Simulation summary

InAg (space group C2/m); r²SCAN; mean Bader charge on silver atoms: -0.24 e; mean Bader charge on indium atoms: 0.24 e
Co5Nb3 (space group Cmmm); r²SCAN; mean Bader charge on niobium atoms: 1.05 e; mean Bader charge on cobalt atoms: -0.63 e
Np2NaRb3Se6 (space group C2/m); r2SCAN+rVV10; mean Bader charge on rubidium atoms: 0.79 e; mean Bader charge on sodium atoms: 0.86 e; mean Bader charge on neptunium atoms: 1.94 e; mean Bader charge on selenium atoms: -1.18 e
Sn4PdS3 (space group Pm); r2SCAN+rVV10; mean Bader charge on palladium atoms: -0.66 e; mean Bader charge on tin atoms: 0.93 e; mean Bader charge on sulfur atoms: -1.03 e
C36H38 (space group P-1); r2SCAN+rVV10; mean Bader charge on carbon atoms: -0.01 e; mean Bader charge on hydrogen atoms: 0.01 e
GaRu5Ta4 (space group P4/mmm); r²SCAN; mean Bader charge on tantalum atoms: 1.25 e; mean Bader charge on ruthenium atoms: -1.08 e; mean Bader charge on gallium atoms: 0.43 e
Ce3NaRb3S8 (space group R-3m); r2SCAN+rVV10; mean Bader charge on rubidium atoms: 0.82 e; mean Bader charge on sodium atoms: 0.86 e; mean Bader charge on cerium atoms: 1.97 e; mean Bader charge on sulfur atoms: -1.15 e
WMg2B6 (space group P6/mmm); r²SCAN; mean Bader charge on magnesium atoms: 1.69 e; mean Bader charge on tungsten atoms: 1.10 e; mean Bader charge on boron atoms: -0.75 e
Ga2VZr2 (space group P4/mbm); r²SCAN; mean Bader charge on zirconium atoms: 1.33 e; mean Bader charge on vanadium atoms: 0.35 e; mean Bader charge on gallium atoms: -1.51 e
AlMg5Sc2 (space group Amm2); r²SCAN; mean Bader charge on scandium atoms: 1.05 e; mean Bader charge on aluminum atoms: -2.95 e
PaPdI6 (space group C2/m); r2SCAN+rVV10; mean Bader charge on palladium atoms: 0.17 e; mean Bader charge on protactinium atoms: 2.11 e; mean Bader charge on iodine atoms: -0.38 e
C17H12BrFN2O2 (space group P-1); r2SCAN+rVV10; mean Bader charge on carbon atoms: 0.27 e; mean Bader charge on hydrogen atoms: 0.12 e; mean Bader charge on oxygen atoms: -1.24 e; mean Bader charge on nitrogen atoms: -1.32 e; mean Bader charge on bromine atoms: -0.10 e; mean Bader charge on fluorine atoms: -0.69 e
InMn2O5 (space group Pbam); r2SCAN+U; mean Bader charge on manganese atoms: 1.93 e; mean Bader charge on indium atoms: 2.01 e; mean Bader charge on oxygen atoms: -1.17 e
PdRhGe (space group F-43m); r²SCAN; mean Bader charge on rhodium atoms: -0.26 e; mean Bader charge on palladium atoms: -0.26 e; mean Bader charge on germanium atoms: 0.52 e
NiUGe (space group Pnma); r²SCAN; mean Bader charge on uranium atoms: 1.38 e; mean Bader charge on nickel atoms: -0.57 e; mean Bader charge on germanium atoms: -0.82 e
ZnHgSe2 (space group Pmn21); r2SCAN+rVV10; mean Bader charge on mercury atoms: 0.44 e; mean Bader charge on zinc atoms: 0.84 e; mean Bader charge on selenium atoms: -0.64 e
PtY4TeS2 (space group P2/m); r²SCAN; mean Bader charge on yttrium atoms: 1.76 e; mean Bader charge on platinum atoms: -2.28 e; mean Bader charge on tellurium atoms: -1.47 e; mean Bader charge on sulfur atoms: -1.64 e
CrRh4Ir (space group Cmmm); r²SCAN; mean Bader charge on chromium atoms: 1.07 e; mean Bader charge on rhodium atoms: -0.15 e; mean Bader charge on iridium atoms: -0.47 e
MoNa2F6 (space group P42/mnm); r2SCAN+U; mean Bader charge on sodium atoms: 0.91 e; mean Bader charge on molybdenum atoms: 2.64 e; mean Bader charge on fluorine atoms: -0.74 e
Zr2VMn3 (space group R-3m); r²SCAN; mean Bader charge on zirconium atoms: 1.13 e; mean Bader charge on vanadium atoms: 0.02 e; mean Bader charge on manganese atoms: -0.76 e
VSb4O12 (space group P1); r2SCAN+U; mean Bader charge on vanadium atoms: 2.18 e; mean Bader charge on antimony atoms: 3.12 e; mean Bader charge on oxygen atoms: -1.22 e
Ru4FeSc3 (space group P4/mmm); r²SCAN; mean Bader charge on scandium atoms: 1.48 e; mean Bader charge on iron atoms: 0.50 e; mean Bader charge on ruthenium atoms: -1.23 e
CrSrNaO4 (space group P21/m); r2SCAN+U; mean Bader charge on sodium atoms: 0.89 e; mean Bader charge on strontium atoms: 1.65 e; mean Bader charge on chromium atoms: 2.05 e; mean Bader charge on oxygen atoms: -1.15 e
Ca3Mg2In9 (space group Immm); r²SCAN; mean Bader charge on calcium atoms: 1.37 e; mean Bader charge on magnesium atoms: 1.42 e; mean Bader charge on indium atoms: -0.77 e
CuPtNi14 (space group Amm2); r²SCAN; mean Bader charge on nickel atoms: 0.04 e; mean Bader charge on platinum atoms: -0.70 e; mean Bader charge on copper atoms: 0.14 e
Hf6RuZn5 (space group Cmmm); r²SCAN; mean Bader charge on hafnium atoms: 1.21 e; mean Bader charge on ruthenium atoms: -2.06 e; mean Bader charge on zinc atoms: -1.05 e
Tl2TeSe4 (space group C2/m); r2SCAN+rVV10; mean Bader charge on thallium atoms: 0.57 e; mean Bader charge on tellurium atoms: 0.39 e; mean Bader charge on selenium atoms: -0.38 e
Li3Cr2VO6 (space group C2/m); r2SCAN+U; mean Bader charge on lithium atoms: 0.90 e; mean Bader charge on chromium atoms: 1.81 e; mean Bader charge on vanadium atoms: 1.90 e; mean Bader charge on oxygen atoms: -1.37 e
Mo4W2VNb2 (space group C2/m); r²SCAN; mean Bader charge on niobium atoms: 0.42 e; mean Bader charge on vanadium atoms: 0.54 e; mean Bader charge on tungsten atoms: -0.34 e; mean Bader charge on molybdenum atoms: -0.17 e
ReCs2I2Br4 (space group I4/mmm); r2SCAN+rVV10; mean Bader charge on cesium atoms: 0.84 e; mean Bader charge on rhenium atoms: 1.33 e; mean Bader charge on iodine atoms: -0.42 e; mean Bader charge on bromine atoms: -0.54 e
TaSnTi2O8 (space group Cmmm); r2SCAN+U; mean Bader charge on titanium atoms: 2.29 e; mean Bader charge on tin atoms: 2.59 e; mean Bader charge on tantalum atoms: 3.06 e; mean Bader charge on oxygen atoms: -1.28 e
Y2S (space group P-3m1); r2SCAN+rVV10; mean Bader charge on yttrium atoms: 0.93 e; mean Bader charge on sulfur atoms: -1.81 e